Relaxed structures from a DFT study of Au on Si's site next to S on Si's site in Si (Fd-3m)

They can include metastable forms and reference structures, such as a clean host or a free molecule. Learned potentials proposed many of the starting structures, and made any amorphous part.

A periodic cell (AuSSi254, charge +1), relaxed in HSE06:
256
Lattice="-10.8781 10.8781 10.8781 10.8781 -10.8781 10.8781 10.8781 10.8781 -10.8781" pbc="T T T"
Si 8.151 8.156 -5.453
Si 13.596 8.158 -5.465
Si 5.439 5.448 -5.431
Si 5.442 10.881 -5.44
Si 4.083 4.088 -4.068
Si 9.523 4.084 -4.078
Si 6.805 6.802 -4.074
Si 12.221 6.785 -4.133
Si 4.082 9.519 -4.079
Si 9.513 9.514 -4.1
Si 6.807 12.236 -4.077
Si 13.559 5.432 -2.758
Si 10.872 8.129 -2.761
Si 5.44 2.729 -2.706
Si 10.88 2.726 -2.716
Si 16.303 2.733 -2.719
Si 2.717 5.445 -2.714
Si 8.168 5.444 -2.714
Si 5.443 8.162 -2.719
Si 2.723 10.864 -2.706
Si 8.172 10.865 -2.719
Si 5.447 13.599 -2.723
Si 2.722 16.313 -2.712
Si 4.078 1.364 -1.353
Si 9.522 1.364 -1.353
Si 14.952 1.367 -1.357
Si 6.804 4.085 -1.353
Si 17.617 4.136 -1.358
Si 4.083 6.803 -1.359
Si 1.36 9.507 -1.354
Si 6.807 9.514 -1.357
Si 4.085 12.236 -1.361
Si 1.36 14.952 -1.355
Si 4.085 17.667 -1.353
Si 12.223 4.091 -1.346
Si 9.536 6.788 -1.345
Si 10.884 0.004 0.001
Si 16.314 0.006 -0.001
Si 2.716 2.727 0.001
Si 8.137 2.698 0.004
Si 13.588 2.726 0
Si 18.995 2.758 -0.002
Si 5.443 5.446 0.001
Si 10.844 5.402 0.043
Si 16.202 5.534 -0.013
Au 13.419 8.001 -0.008
Si 8.167 8.149 -0.001
Si 2.722 8.157 0.004
Si 10.977 10.765 -0.018
Si 0.003 10.873 0
Si 5.446 10.875 -0.001
Si 2.724 13.592 -0.001
Si 2.715 19.033 -0.001
Si 14.953 -1.354 1.361
Si 20.389 -1.352 1.356
Si 6.785 1.346 1.358
Si 1.347 1.374 1.356
Si 12.236 1.364 1.368
Si 17.664 1.373 1.359
Si 9.483 4.044 1.37
Si 4.08 4.088 1.354
Si 14.923 4.103 1.365
Si 1.359 6.802 1.358
Si 6.804 6.798 1.367
Si -1.354 9.52 1.366
Si 4.085 9.515 1.361
Si 9.55 9.483 1.361
Si 1.364 12.232 1.357
Si 6.814 12.224 1.359
Si 4.087 14.949 1.356
Si -1.357 14.961 1.362
Si 1.357 17.675 1.357
Si 12.15 6.687 1.487
Si 10.884 -2.718 2.717
Si 16.311 -2.716 2.717
Si 2.712 0.007 2.707
Si 8.165 -0.001 2.71
Si 13.595 0.003 2.726
Si 19.029 0.009 2.714
Si -0.018 2.737 2.714
Si 5.439 2.727 2.709
Si 10.871 2.713 2.733
Si 16.302 2.737 2.711
Si 2.721 5.448 2.714
Si 8.154 5.433 2.732
Si 0.002 8.158 2.724
Si 5.444 8.157 2.725
Si -2.697 10.885 2.734
Si 2.722 10.874 2.718
Si 8.181 10.862 2.709
Si 0.004 13.593 2.711
Si 5.448 13.59 2.714
Si 2.723 16.312 2.709
Si -0.005 19.04 2.709
Si 13.558 5.386 2.786
Si 10.841 8.114 2.772
Si 14.958 -4.076 4.083
Si 1.356 -1.355 4.063
Si 6.809 -1.363 4.057
Si 12.233 -1.359 4.087
Si 17.672 -1.356 4.073
Si -1.366 1.366 4.073
Si 4.076 1.372 4.057
Si 9.514 1.352 4.087
Si 14.955 1.366 4.083
Si 12.226 4.034 4.141
Si 1.354 4.096 4.063
Si 6.791 4.076 4.086
Si 17.665 4.085 4.077
Si -1.369 6.803 4.078
Si 4.081 6.796 4.086
Si 9.482 6.788 4.132
Si 14.917 6.813 4.075
Si 1.362 9.519 4.082
Si 6.807 9.517 4.081
Si 12.253 9.478 4.073
Si -4.05 9.557 4.127
Si -1.346 12.248 4.092
Si 4.083 12.234 4.074
Si 9.524 12.227 4.077
Si -4.07 14.973 4.092
Si 1.362 14.951 4.064
Si -1.367 17.68 4.064
Si 8.17 -2.717 5.418
Si 13.597 -2.717 5.442
Si -0.002 0 5.427
Si 5.454 0.016 5.395
Si -2.723 2.723 5.436
Si 2.721 2.739 5.411
Si 8.157 2.719 5.444
Si -0.005 5.438 5.437
Si 2.721 8.158 5.441
Si 0.007 10.878 5.446
Si 5.443 10.881 5.437
Si -2.716 13.602 5.446
Si 2.716 13.592 5.427
Si -0.014 16.304 5.406
Si 5.436 16.317 5.429
Si 10.868 -0.005 5.454
Si 13.596 2.688 5.476
Si 5.435 5.431 5.453
Si 10.868 5.428 5.463
Si -2.709 8.152 5.46
Si 8.133 8.157 5.47
Si -5.43 10.889 5.484
Si 4.097 -1.338 6.733
Si 9.51 -6.797 6.801
Si 6.816 -4.078 6.765
Si 12.237 -4.082 6.797
Si 9.503 -1.366 6.812
Si 12.235 1.337 6.825
Si 1.358 1.389 6.755
Si 6.794 1.356 6.795
Si -1.36 4.074 6.8
Si 4.073 4.067 6.81
Si 9.51 4.072 6.817
Si 14.957 4.085 6.796
Si -4.08 6.797 6.809
Si 1.357 6.799 6.796
Si 6.779 6.797 6.821
Si 12.229 6.791 6.817
Si -6.798 9.52 6.823
Si -1.353 9.523 6.809
Si 4.081 9.521 6.798
Si 9.525 9.519 6.795
Si 1.362 12.242 6.803
Si 6.796 12.247 6.801
Si -4.066 12.252 6.824
Si 4.073 14.954 6.782
Si 5.452 -2.691 8.091
Si 2.746 0.033 8.077
Si 10.869 -8.152 8.162
Si 8.143 -5.43 8.158
Si 10.876 -2.723 8.159
Si 8.138 0.006 8.176
Si 0.008 2.708 8.156
Si 5.445 2.703 8.175
Si 10.876 2.712 8.168
Si -2.714 5.432 8.162
Si 2.716 5.439 8.158
Si 8.152 5.438 8.167
Si -5.435 8.155 8.172
Si 0.005 8.157 8.164
Si 5.427 8.162 8.17
Si 10.874 8.162 8.166
Si -8.163 10.884 8.172
Si -2.712 10.878 8.171
Si 2.722 10.882 8.158
Si 8.16 10.887 8.154
Si 1.452 -1.402 9.344
Si 4.021 -3.995 9.363
Si 9.492 -9.493 9.521
Si 12.233 -6.795 9.519
Si 9.515 -4.082 9.515
Si 6.777 -1.382 9.534
Si -1.302 1.302 9.518
Si 4.055 1.343 9.532
Si 9.517 1.354 9.526
Si -4.054 4.054 9.521
Si 1.357 4.079 9.514
Si 6.793 4.08 9.526
Si -1.357 6.795 9.52
Si 4.069 6.801 9.523
Si 9.513 6.8 9.523
Si -4.076 9.517 9.526
Si 1.363 9.522 9.518
Si 6.797 9.524 9.516
Si 12.228 9.525 9.525
Si 10.86 -10.86 10.877
Si 10.872 -5.435 10.88
Si 8.166 -2.715 10.879
Si 5.482 0.047 10.915
Si -2.681 2.679 10.876
Si 2.724 2.73 10.879
Si 8.167 2.729 10.875
Si -5.422 5.422 10.877
Si 0.003 5.435 10.881
Si 5.433 5.443 10.878
Si 10.878 5.439 10.876
Si -2.713 8.155 10.88
Si 2.716 8.162 10.882
Si 8.153 8.164 10.877
Si -5.449 10.869 10.879
Si 9.49 -6.774 12.235
Si 6.755 -4.039 12.21
Si 1.4 1.318 12.209
Si -1.336 4.052 12.236
Si 4.079 4.087 12.244
Si -4.067 6.786 12.234
Si 1.361 6.799 12.238
Si 6.792 6.804 12.235
Si -6.806 9.512 12.235
Si -1.352 9.519 12.233
Si 6.829 1.393 12.278
S 4.22 -1.215 12.383
Si 8.12 -5.41 13.598
Si 0.028 2.683 13.598
Si 5.445 2.745 13.613
Si -2.704 5.422 13.593
Si 2.718 5.443 13.604
Si 8.154 5.444 13.589
Si -5.434 8.152 13.586
Si 5.475 -2.68 13.663
Si 2.759 0.04 13.664
Si -6.796 6.796 14.942
Si -1.349 6.794 14.946
Si 4.117 1.392 15.006
Si -4.075 4.074 14.953
Si 1.363 4.072 14.956
Si 5.44 -5.419 16.308
Si 0.02 0.001 16.306
Si -2.717 2.717 16.315
Si 2.712 2.732 16.339
Si -0.003 5.435 16.316
Si 2.719 -2.72 16.35
Si 1.357 1.36 17.687

A periodic cell (AuSSi254, net moment 1 μB), relaxed in HSE06:
256
Lattice="-10.8781 10.8781 10.8781 10.8781 -10.8781 10.8781 10.8781 10.8781 -10.8781" pbc="T T T"
Si 8.164 10.877 -8.16
Si 9.52 6.797 -6.798
Si 14.955 6.797 -6.795
Si 6.809 9.517 -6.797
Si 12.239 9.513 -6.802
Si 10.877 5.438 -5.437
Si 16.309 5.434 -5.431
Si 8.164 8.158 -5.435
Si 13.595 8.153 -5.434
Si 5.466 10.884 -5.429
Si 10.88 10.871 -5.446
Si 9.516 4.08 -4.08
Si 14.949 4.075 -4.074
Si 6.796 6.799 -4.083
Si 12.236 6.792 -4.07
Si 9.521 9.52 -4.076
Si 6.813 12.248 -4.068
Si 4.088 14.969 -4.07
Si 4.109 9.548 -4.049
Si 5.433 2.724 -2.725
Si 16.312 2.716 -2.715
Si 8.155 5.436 -2.72
Si 13.591 5.426 -2.703
Si 5.451 8.153 -2.707
Si 10.878 8.157 -2.715
Si 2.728 10.884 -2.691
Si 8.167 10.882 -2.711
Si 5.445 13.603 -2.712
Si 2.717 16.323 -2.717
Si 4.08 1.361 -1.362
Si 20.396 1.355 -1.354
Si 6.798 4.074 -1.36
Si 17.671 4.075 -1.353
Si 4.075 6.799 -1.361
Si 9.516 6.797 -1.36
Si 6.805 9.523 -1.353
Si 1.362 14.962 -1.355
Si 12.231 4.058 -1.343
Si 14.931 6.796 -1.333
Si 1.36 9.517 -1.348
Si 4.09 12.248 -1.344
Si 0 -0.002 0.002
Si 16.3 0.001 0.019
Si 2.719 2.729 -0.012
Si 8.157 2.706 -0.001
Si 13.596 2.688 0.024
Si 19.036 2.717 0.002
Si 0 5.439 0
Si 5.438 5.436 -0.003
Si 10.875 5.435 0.002
Si 16.309 5.435 0.005
Si 2.723 8.158 0.006
Si 8.162 8.157 0.004
Si 13.582 8.162 0.015
Si -0.002 10.877 0.007
Si 5.447 10.882 0.01
Si 2.717 13.6 0.008
Si -0.002 16.319 0.001
Si 4.079 -1.361 1.36
Si 12.202 1.322 1.378
Si 1.36 1.365 1.353
Si 6.797 1.353 1.366
Si 17.679 1.356 1.362
Si -1.36 4.078 1.36
Si 4.077 4.08 1.359
Si 9.512 4.075 1.354
Si 14.95 4.073 1.365
Si 1.359 6.797 1.362
Si 6.797 6.797 1.358
Si 12.228 6.799 1.365
Si -1.361 9.514 1.363
Si 4.082 9.52 1.364
Si 9.518 9.524 1.36
Si 1.357 12.237 1.364
Si 6.805 12.249 1.363
Si -1.36 14.956 1.36
Si 4.078 14.958 1.363
Si 1.361 17.677 1.357
Si -1.357 20.392 1.359
Si 16.333 -2.72 2.717
Si 2.718 0.001 2.714
Si 8.16 -0.041 2.7
Si 0.002 2.72 2.718
Si 5.436 2.715 2.716
Si 10.878 2.724 2.72
Si 16.328 2.727 2.715
Si -2.719 5.441 2.718
Si 2.721 5.438 2.72
Si 8.159 5.435 2.717
Si 13.596 5.441 2.72
Si -0.002 8.155 2.721
Si 5.442 8.157 2.721
Si 10.877 8.163 2.719
Si -2.719 10.876 2.721
Si 2.712 10.871 2.722
Si 8.161 10.886 2.721
Si -0.003 13.598 2.722
Si 5.423 13.586 2.724
Si -2.721 16.317 2.721
Si 2.718 16.318 2.721
Si 0.001 19.033 2.718
Si 13.639 0.029 2.751
Si 9.535 1.322 4.044
Si 9.4 -4.058 4.142
Si 6.791 -1.367 4.088
Si -1.356 1.359 4.078
Si 4.075 1.359 4.077
Si 14.988 1.383 4.11
Si -4.075 4.083 4.083
Si 1.359 4.08 4.079
Si 6.814 4.058 4.073
Si 12.238 4.082 4.08
Si -1.363 6.799 4.082
Si 4.087 6.792 4.079
Si 9.523 6.799 4.07
Si 1.355 9.513 4.081
Si 6.802 9.522 4.076
Si -1.368 12.243 4.081
Si 4.068 12.229 4.079
Si 6.776 14.942 4.079
Si 1.358 14.958 4.079
S 12.374 -1.224 4.216
Si 16.288 -5.413 5.435
Si 5.431 -0.004 5.436
Si -2.712 2.722 5.437
Si 2.718 2.718 5.435
Si 8.181 2.688 5.438
Si 13.605 2.738 5.447
Si -5.438 5.445 5.438
Si 0 5.44 5.439
Si 5.454 5.426 5.433
Si 10.878 5.441 5.438
Si -2.723 8.162 5.439
Si 2.723 8.153 5.437
Si 8.173 8.162 5.425
Si -0.006 10.879 5.439
Si 5.438 10.878 5.437
Si -2.732 13.607 5.44
Si 2.715 13.596 5.439
Si 8.082 -2.744 5.494
Si 13.635 -2.687 5.477
Si 10.909 0.029 5.482
Si 9.517 -6.802 6.809
Si 12.192 -4.061 6.767
Si 4.073 -1.362 6.804
Si 9.523 -1.399 6.782
Si 1.359 1.351 6.789
Si 6.799 1.35 6.793
Si 12.268 1.383 6.83
Si -1.357 4.08 6.798
Si 4.084 4.075 6.791
Si 9.523 4.073 6.793
Si -4.08 6.801 6.799
Si 1.363 6.797 6.798
Si 6.824 6.796 6.773
Si 12.236 6.802 6.797
Si -1.361 9.517 6.8
Si 4.084 9.516 6.793
Si 9.515 9.523 6.8
Si -4.082 12.239 6.8
Si 1.357 12.237 6.796
Si 6.796 12.237 6.801
Si 6.744 -4.083 6.853
Si 13.593 -5.413 8.131
Si 8.177 0.001 8.142
Si 0.003 2.708 8.143
Si 5.473 8.156 8.121
Si 10.872 -8.163 8.164
Si 8.148 -5.445 8.164
Si 5.401 -2.722 8.194
Si 10.875 -2.72 8.175
Si 2.716 0 8.159
Si 5.443 2.716 8.155
Si 10.873 2.727 8.17
Si -2.718 5.442 8.156
Si 2.727 5.434 8.151
Si 8.163 5.435 8.152
Si -5.447 8.16 8.151
Si -0.001 8.154 8.157
Si 10.877 8.162 8.157
Si -2.722 10.874 8.161
Si 2.715 10.874 8.152
Si 8.151 10.879 8.167
Si -0.005 13.593 8.157
Si 12.235 -6.785 9.502
Si 9.509 -4.087 9.524
Si 1.356 -1.356 9.522
Si 6.806 -1.364 9.509
Si -1.358 1.371 9.525
Si 4.081 1.359 9.517
Si 9.52 1.356 9.522
Si -4.075 4.087 9.524
Si 1.358 4.064 9.497
Si 6.805 4.075 9.514
Si -6.8 6.801 9.519
Si -1.355 6.79 9.518
Si 4.133 6.795 9.465
Si 9.52 6.797 9.513
Si -4.085 9.509 9.513
Si 1.368 9.511 9.511
Si 6.789 9.514 9.526
Si -1.354 12.23 9.518
Si 4.073 12.229 9.519
Si 2.774 8.135 10.802
Si 8.155 -2.721 10.88
Si 0 0.008 10.881
Si 5.447 0.001 10.871
Si -2.709 2.74 10.89
Si 2.722 2.724 10.873
Si 8.16 2.717 10.878
Si -5.443 5.441 10.881
Si 0.03 5.436 10.855
Si 5.443 5.434 10.868
Si -2.728 8.146 10.871
Si -8.16 8.162 10.875
Si 8.16 8.157 10.876
Si -0.02 10.837 10.881
Si -5.437 10.875 10.876
Si 1.422 6.82 12.12
Si 6.793 -4.081 12.24
Si 4.08 -1.355 12.236
Si 1.359 1.371 12.239
Si 6.804 1.355 12.239
Si -1.353 4.116 12.245
Si 4.089 4.076 12.238
Si -4.081 6.79 12.243
Si 6.803 6.791 12.23
Si -1.373 9.479 12.226
Si 4.061 9.479 12.244
Si 2.698 5.457 13.54
Au -0.058 7.974 13.54
Si 5.436 -2.716 13.597
Si 2.719 0.008 13.595
Si -0.005 2.736 13.593
Si 5.443 2.715 13.592
Si -2.743 5.436 13.628
Si -5.442 8.154 13.598
Si 1.34 4.122 14.939
Si 4.047 6.817 14.912
Si 4.077 -4.076 14.957
Si 1.357 -1.353 14.955
Si 6.794 -1.356 14.959
Si -1.36 1.371 14.958
Si 4.072 1.373 14.957
Si 6.781 4.093 14.955
Si 2.714 -2.715 16.313
Si -0.003 0.008 16.317
Si 5.431 0.008 16.315
Si -2.725 2.724 16.321
Si 2.699 2.747 16.298
Si -0.058 5.457 16.296
Si 4.073 -1.357 17.672
Si 1.358 1.373 17.67
Si 4.069 4.086 17.668
Si 2.717 0.008 19.03
Si 1.36 -1.356 20.392

A periodic cell (AuSSi254, charge -1), relaxed in HSE06:
256
Lattice="-10.8781 10.8781 10.8781 10.8781 -10.8781 10.8781 10.8781 10.8781 -10.8781" pbc="T T T"
Si 10.887 8.168 -8.16
Si 8.159 10.876 -8.158
Si 9.535 6.816 -6.798
Si 6.802 9.516 -6.794
Si 5.444 5.438 -5.433
Si 10.88 5.445 -5.435
Si 8.171 8.161 -5.427
Si 8.152 13.602 -5.442
Si 4.072 4.086 -4.072
Si 9.522 4.083 -4.075
Si 6.801 6.802 -4.076
Si 12.239 6.806 -4.075
Si 4.078 9.516 -4.079
Si 9.529 9.523 -4.062
Si 6.781 12.238 -4.097
Si 5.444 2.725 -2.72
Si 10.88 2.724 -2.713
Si 2.726 5.448 -2.711
Si 8.164 5.445 -2.713
Si 13.593 5.432 -2.726
Si 5.441 8.161 -2.714
Si 10.903 8.164 -2.69
Si 2.721 10.879 -2.72
Si 8.134 10.885 -2.74
Si 5.436 13.609 -2.732
Si 2.712 16.297 -2.696
Si 6.801 4.082 -1.357
Si 12.239 4.083 -1.353
Si 4.078 6.806 -1.352
Si 1.362 9.517 -1.36
Si 6.801 9.52 -1.358
Si 4.081 12.242 -1.364
Si 9.488 12.234 -1.389
Si 9.535 1.36 -1.342
Si 9.521 6.809 -1.349
Si 1.359 14.94 -1.342
Si 5.439 0.005 -0.004
Si 10.887 -0.002 0.01
Si 16.31 -0.004 0.007
Si 2.721 2.719 -0.005
Si 8.171 2.731 0.003
Si 13.598 2.717 0.001
Si 19.042 2.712 -0.003
Si 0.007 5.433 -0.003
Si 5.441 5.444 0.003
Si 16.322 5.42 -0.005
Si 10.903 5.468 0.006
Si 2.723 8.165 0.007
Si 8.169 8.173 0.015
Si 0.002 10.877 0.001
Si 5.443 10.883 0
Si 2.72 13.588 0.01
Si 2.714 19.036 -0.004
Si 4.074 -1.355 1.356
Si 9.518 -1.363 1.361
Si 14.953 -1.364 1.364
Si 20.396 -1.359 1.357
Si 1.358 1.361 1.355
Si 6.802 1.364 1.358
Si 12.24 1.359 1.367
Si 17.677 1.357 1.359
Si -1.357 4.076 1.356
Si 4.078 4.079 1.357
Si 9.529 4.096 1.365
Si 14.955 4.075 1.361
Si 1.362 6.798 1.359
Si 6.801 6.801 1.362
Si 12.243 6.835 1.41
Si -1.356 9.52 1.361
Si 4.083 9.523 1.364
Si 9.542 9.526 1.368
Si 1.36 12.235 1.367
Si 6.807 12.238 1.36
Si 4.081 14.957 1.361
Si 1.355 17.673 1.358
Si 5.432 -2.713 2.716
Si 16.317 -2.724 2.725
Si 2.716 0.003 2.717
Si 8.159 0.001 2.718
Si 13.594 -0.003 2.723
Si 0.001 2.718 2.721
Si 5.429 2.71 2.718
Si 10.877 2.722 2.722
Si 16.316 2.717 2.719
Si -2.713 5.432 2.724
Si 2.721 5.439 2.721
Si 8.134 5.418 2.727
Si 13.595 5.432 2.722
Si 0.002 8.159 2.719
Si 5.443 8.158 2.725
Si -2.713 10.881 2.722
Si 2.722 10.881 2.723
Si 8.17 10.88 2.722
Si -0.003 13.598 2.722
Si 5.444 13.597 2.718
Si -2.699 16.341 2.727
Si 2.718 16.317 2.718
Si 10.852 8.156 2.777
Si 1.362 -1.353 4.079
Si 6.799 -1.361 4.077
Si 12.236 -1.365 4.081
Si -1.363 1.361 4.08
Si 4.072 1.357 4.079
Si 9.515 1.36 4.081
Si 14.95 1.359 4.077
Si 1.358 4.082 4.08
Si 6.781 4.062 4.08
Si 12.228 4.081 4.089
Si 17.67 4.083 4.078
Si -1.364 6.806 4.078
Si 4.081 6.795 4.084
Si 9.488 6.769 4.076
Si 14.907 6.835 4.074
Si 1.36 9.526 4.077
Si 6.807 9.518 4.08
Si 12.231 9.48 4.086
Si -1.362 12.247 4.088
Si 4.084 12.239 4.081
Si -4.05 14.988 4.075
Si 1.359 14.96 4.081
Si 2.72 -2.719 5.437
Si 8.164 -2.723 5.432
Si 13.599 -2.725 5.439
Si -0.001 0.002 5.442
Si 5.438 -0.001 5.437
Si 10.879 0.001 5.438
Si 16.307 -0.002 5.43
Si 2.717 2.72 5.442
Si 8.152 2.717 5.443
Si 13.595 2.722 5.44
Si -0.005 5.445 5.437
Si 10.868 5.441 5.449
Si -2.749 8.164 5.414
Si 2.72 8.168 5.43
Si 8.159 8.153 5.445
Si 10.886 10.837 5.431
Si -0.003 10.88 5.44
Si 5.444 10.876 5.439
Si -2.722 13.607 5.449
Si 2.718 13.596 5.438
Si 5.442 16.312 5.432
Si 5.436 5.427 5.451
Si 13.54 8.156 5.465
Si -5.437 10.935 5.465
Si 6.807 -4.088 6.789
Si 12.239 -4.088 6.795
Si 4.077 -1.358 6.795
Si 9.521 -1.364 6.796
Si 1.35 1.369 6.801
Si 6.791 1.358 6.803
Si 12.236 1.36 6.802
Si -1.364 4.083 6.795
Si 4.074 4.068 6.816
Si 9.514 4.075 6.803
Si 14.952 4.096 6.788
Si -4.09 6.809 6.796
Si 1.359 6.816 6.782
Si 6.795 6.796 6.802
Si 12.241 6.769 6.829
Si -1.377 9.523 6.788
Si 4.081 9.519 6.799
Si 9.511 9.525 6.806
Si -4.05 12.234 6.829
Si 1.359 12.239 6.802
Si 6.807 12.236 6.795
Si 4.083 14.954 6.796
Si 5.444 -2.725 8.14
Si 2.712 5.463 8.138
Si -5.455 8.173 8.148
Si -0.012 8.161 8.146
Si 8.166 -5.447 8.151
Si 10.885 -2.723 8.153
Si 2.716 0.003 8.152
Si 8.165 0.004 8.152
Si -0.01 2.729 8.161
Si 5.433 2.694 8.188
Si 10.873 2.717 8.165
Si -2.726 5.445 8.153
Si 8.152 5.433 8.165
Si 5.436 8.156 8.164
Si 10.872 8.153 8.158
Si -2.699 10.885 8.183
Si 2.718 10.876 8.158
Si 8.149 10.871 8.167
Si 5.442 13.59 8.153
Si 6.807 -6.809 9.51
Si 12.239 -6.803 9.51
Si 4.101 -4.099 9.499
Si 9.528 -4.088 9.51
Si 6.818 -1.382 9.499
Si 9.514 1.358 9.526
Si -4.083 4.082 9.516
Si 1.363 4.11 9.489
Si 6.788 4.076 9.529
Si -6.801 6.801 9.516
Si -1.363 6.802 9.516
Si 4.077 6.796 9.521
Si 9.515 6.796 9.522
Si -4.082 9.52 9.515
Si 1.355 9.516 9.515
Si 6.791 9.519 9.526
Si -6.799 12.238 9.51
Si 4.08 12.235 9.518
Si 1.365 -1.31 9.555
Si 4.029 1.354 9.555
Si 2.746 -2.742 10.856
Si 8.177 -2.725 10.873
Si 5.461 -0.027 10.856
Si -0.026 0.057 10.876
Si -2.719 2.725 10.873
Si 2.661 2.745 10.876
Si 8.129 2.694 10.884
Si -5.442 5.444 10.876
Si -0.006 5.438 10.873
Si 5.424 5.428 10.893
Si 10.866 5.427 10.881
Si -2.725 8.161 10.876
Si 2.714 8.154 10.878
Si 8.153 8.156 10.881
S 4.205 -1.486 12.112
Si 6.818 -4.099 12.216
Si 1.352 1.366 12.199
Si -1.367 4.086 12.245
Si 4.071 4.055 12.246
Si 9.501 4.068 12.243
Si -4.087 6.806 12.239
Si 1.359 6.79 12.238
Si 6.796 6.796 12.24
Si 6.762 1.354 12.288
Si 5.461 -2.742 13.571
Si 0.007 2.711 13.557
Si -2.729 5.448 13.591
Si 2.717 5.427 13.6
Si 0 8.153 13.596
Au 2.643 0.076 13.674
Si 5.441 2.745 13.656
Si 6.762 -1.31 14.952
Si -1.329 1.352 14.951
Si 4.118 1.366 14.965
Si 1.367 4.048 14.95
Si -4.071 4.075 14.956
Si -6.799 6.798 14.955
Si -1.356 6.79 14.956
Si 4.079 6.79 14.958
Si 5.433 -5.41 16.292
Si -2.704 2.706 16.304
Si 2.76 2.711 16.31
Si 0.013 5.423 16.304
Si 1.366 1.352 17.646
Si 4.071 -1.352 17.653
Si -1.352 4.071 17.669
Si 2.717 0.002 19.025
Si 0.012 2.706 19.021
Si 1.359 -1.36 20.388
Si -1.356 1.358 20.388
Si 0 -0.002 21.751
